Calculated properties

When In$_{i}$ migration in trigonal Ta$_{2}$C (P$\bar{3}$m1) is calculated with PBEsol on r2SCAN geometries (remark: not checked against measurements), the migration barrier (within the (001) plane) is 3.33 eV, the upper bound on the migration barrier (in all three dimensions) is 4.17 eV, the solution energy at the highest saddle (against bulk In) is 11.65 eV, the energy of the true interstitial above the lowest form, where it takes a host atom's site is 0.80 eV and the migration barrier as a true interstitial, never resting on a host atom's site is 3.05 eV. We ran DFT (r2SCAN) on S migration by the vacancy mechanism in α-Al2O3 (R-3c) (path: the lowest for long-range travel within one plane, on O's site, paired with a vacancy of O, charge 0) (remark: a doubtful electronic state; not checked against measurements) and found that its migration barrier is 4.79 eV. We ran DFT (r2SCAN) on Pd migration by the interstitial mechanism in HfN (Fm-3m) (remark: not checked against measurements) and found that its migration barrier (in all three dimensions) is 1.20 eV, its solution energy at the highest saddle (against bulk Pd) is 9.83 eV, its energy of the true interstitial above the lowest form, where it takes a host atom's site is 1.13 eV and its migration barrier as a true interstitial, never resting on a host atom's site is 0.07 eV. When Sc migration by the vacancy mechanism in bixbyite In2O3 (Ia-3) (path: the lowest for long-range travel, on In's site, paired with a vacancy of In, charge -3) is calculated with hybrid DFT (HSE06) (remark: not checked against measurements), the migration barrier is 2.23 eV. We ran RPBE on r2SCAN geometries on Ni$_{i}$ migration in hexagonal VN (P$\bar{6}$m2) (remark: not checked against measurements) and found that its migration barrier (along [001]) is 2.85 eV, its migration barrier (in all three dimensions) is 2.85 eV and its solution energy at the highest saddle (against bulk Ni) is 9.99 eV. When diffusion of the F interstitial or interstitialcy along the (11-21) twin boundary in WC-type TaN is calculated with DFT (PBEsol) (remark: not checked against measurements), the migration barrier (along [1-100]) is 1.88 eV, the migration barrier (along [11-2-6]) is 2.00 eV, the migration barrier in the easiest direction minus the bulk's is -1.38 eV and the migration barrier in the easiest direction minus the bulk's, plus the segregation energy is -2.70 eV. When Sb diffusion via vacancies in tetragonal IrO$_{2}$ (P4$_{2}$/mnm) (occupying the Ir lattice site, associated with a missing Ir atom) is calculated with RPBE on r2SCAN geometries (remark: not checked against measurements; a structure wasn't relaxed in its final electronic state; activation energies built on it missed their lab check), the migration barrier (in all three dimensions) is 4.26 eV and the top of the highest hop in which the guest moves (above the lowest guest-vacancy pair) is 3.16 eV. When diffusion of the pair of substitutional Al and a vacancy on Si sites along the (211) twin boundary in C11b MoSi2 is calculated with DFT (r2SCAN) (remark: not checked against measurements), the migration barrier (along [1-20]) is 1.69 eV, the migration barrier (along [21-5]) is 1.69 eV and the migration barrier in the easiest direction minus the bulk's is 1.09 eV. When diffusion of the pair of substitutional Cl and a vacancy on Ti sites along the (011) twin boundary in C54 TiSi2 (with a the shortest axis and c the longest) is calculated with RPBE (remark: not checked against measurements; the defect's lowest form includes an antisite, and might come apart; a path might leave an antisite behind), the migration barrier (along [100]) is 3.45 eV, the migration barrier in the easiest direction minus the bulk's is -0.53 eV and the migration barrier in the easiest direction minus the bulk's, plus the segregation energy is -1.32 eV. We ran DFT (r2SCAN) on diffusion of the pair of substitutional Cu and a vacancy on Si sites in bulk fluorite NiSi2 (remark: not checked against measurements) and found that its migration barrier is 1.65 eV. We ran DFT (r2SCAN) on diffusion of the Al vacancy along the coincidence interface of IrAl(110) with O-terminated α-quartz SiO2(0001) (10:6 coincidence cell, rotation angle 0°, SiO$_{2}$ strained by 1.4% and -0.6%) (remark: this method missed its lab check; an idealized interface) and found that its migration barrier (along [001]) is 2.61 eV, its migration barrier (along [1-10]) is 2.08 eV, its migration barrier in the easiest direction minus the bulk's is -0.43 eV and its migration barrier in the easiest direction minus the bulk's, plus the segregation energy is 1.25 eV. We ran PBEsol on r2SCAN geometries on Ag diffusion via vacancies in orthorhombic RhSi (Pnma) (Si-site species + V_Si pair, cell setting with b < a < c) (remark: not checked against measurements; activation energies built on it missed their lab check) and found that its migration barrier (along [010]) is 0.84 eV, its upper bound on the migration barrier (in all three dimensions) is 2.10 eV and its top of the highest hop in which the guest moves (above the lowest guest-vacancy pair) is 0.27 eV. We ran optB86b-vdW on r2SCAN geometries on Re migration by the vacancy mechanism in ZrSi2 (Cmcm) (on Zr's site, paired with a vacancy of Zr, axes c < a < b) (remark: not checked against measurements; an upper bound; activation energies built on it missed their lab check) and found that its migration barrier (along [100]) is 4.04 eV, its upper bound on the migration barrier (within the (010) plane) is 4.34 eV and its top of the highest hop in which the guest moves (above the lowest guest-vacancy pair) is 3.49 eV. When Fe diffusion via vacancies in hexagonal Os (P6$_{3}$/mmc) (occupying the Os lattice site, associated with a missing Os atom) is calculated with DFT (r2SCAN) (remark: not checked against measurements), the migration barrier (within the (001) plane) is 2.93 eV, the upper bound on the migration barrier (in all three dimensions) is 3.02 eV, the top of the highest hop in which the guest moves (above the lowest guest-vacancy pair) is 1.37 eV and the solute-vacancy binding energy (positive if they attract) is 0.16 eV. When In diffusion via vacancies in hexagonal Hf (P6$_{3}$/mmc) (occupying the Hf lattice site, associated with a missing Hf atom) is calculated with RPBE on r2SCAN geometries (remark: not checked against measurements), the migration barrier (within the (001) plane) is 0.90 eV, the upper bound on the migration barrier (in all three dimensions) is 1.03 eV, the top of the highest hop in which the guest moves (above the lowest guest-vacancy pair) is 0.90 eV and the solute-vacancy binding energy (positive if they attract) is 0.10 eV. When Y migration by the vacancy mechanism in ZrC (Fm-3m) (on Zr's site, paired with a vacancy of Zr) is calculated with DFT (r2SCAN) (remark: not checked against measurements; a lower path may be missing; activation energies built on it missed their lab check), the migration barrier (in all three dimensions) is 5.03 eV and the top of the highest hop in which the guest moves (above the lowest guest-vacancy pair) is 3.71 eV. When diffusion of the pair of substitutional P and a vacancy on Co sites along the Σ5 (310)[001] symmetric tilt grain boundary in fluorite CoSi2 is calculated with DFT (PBEsol) (remark: not checked against measurements; the defect's lowest form includes an antisite, and might come apart; a path might leave an antisite behind; a lower path may exist), the migration barrier (along [001]) is 4.15 eV, the migration barrier (along [1-30]) is 4.82 eV, the migration barrier in the easiest direction minus the bulk's is 1.94 eV and the migration barrier in the easiest direction minus the bulk's, plus the segregation energy is -0.54 eV. We ran DFT (r2SCAN) on Zn migration by the interstitial mechanism in IrSi (Pnma) (axes b < a < c) (remark: not checked against measurements) and found that its migration barrier (along [010]) is 0.40 eV, its migration barrier (within the (100) plane) is 0.92 eV, its migration barrier (in all three dimensions) is 1.26 eV and its solution energy at the highest saddle (against bulk Zn) is 2.49 eV. We ran DFT (PBEsol) on Si on Ti's site paired with one Ti vacancy in hexagonal Ti$_{5}$Si$_{3}$ (P6$_{3}$/mcm) (remark: the same calculation in r2SCAN missed its lab check on diffusion in compounds; a lower path may exist; the path runs obliquely to this direction) and found that its migration barrier (along c) is 1.73 eV and its activation energy of diffusion, formation plus migration (along c, stoichiometric crystal at 300 °C) is 7.81 eV. We ran DFT (PBEsol) on diffusion of the interstitial F along the (211) twin boundary in C11b WSi2 (remark: not checked against measurements; some host atoms leave their sites in the lowest form) and found that its migration barrier (along [1-20]) is 1.25 eV, its migration barrier (along [21-5]) is 1.25 eV, its migration barrier in the easiest direction minus the bulk's is 0.95 eV and its migration barrier in the easiest direction minus the bulk's, plus the segregation energy is -2.16 eV. We ran optB86b-vdW on r2SCAN geometries on Au$_{i}$ migration in hexagonal Ta$_{5}$N$_{6}$ (P6$_{3}$/mcm) (remark: not checked against measurements; may be a little too low, as the path may rely on the cell's periodic images) and found that its migration barrier (within the (001) plane) is 3.67 eV, its upper bound on the migration barrier (in all three dimensions) is 6.21 eV and its solution energy at the highest saddle (against bulk Au) is 9.58 eV. When Bi migration by the vacancy mechanism in Au (Fm-3m) (on Au's site, paired with a vacancy of Au) is calculated with optB86b-vdW on r2SCAN geometries (remark: not checked against measurements), the migration barrier (in all three dimensions) is 0.54 eV, the top of the highest hop in which the guest moves (above the lowest guest-vacancy pair) is 0.41 eV and the solute-vacancy binding energy (positive if they attract) is 0.22 eV. When Sn diffusion via vacancies in trigonal Nb$_{2}$N (P$\bar{3}$1m) (occupying the Nb lattice site, associated with a missing Nb atom) is calculated with RPBE on r2SCAN geometries (remark: not checked against measurements; activation energies built on it missed their lab check), the migration barrier (within the (001) plane) is 3.36 eV, the upper bound on the migration barrier (in all three dimensions) is 3.76 eV and the top of the highest hop in which the guest moves (above the lowest guest-vacancy pair) is 1.04 eV. We ran optB86b-vdW on r2SCAN geometries on Nb migration by the vacancy mechanism in MoN (Pnma) (on Mo's site, paired with a vacancy of Mo, axes b < c < a) (remark: not checked against measurements; the perfect host can distort, which makes this less sure; activation energies built on it missed their lab check) and found that its migration barrier (along [010]) is 3.12 eV, its upper bound on the migration barrier (in all three dimensions) is 3.12 eV and its top of the highest hop in which the guest moves (above the lowest guest-vacancy pair) is 2.65 eV.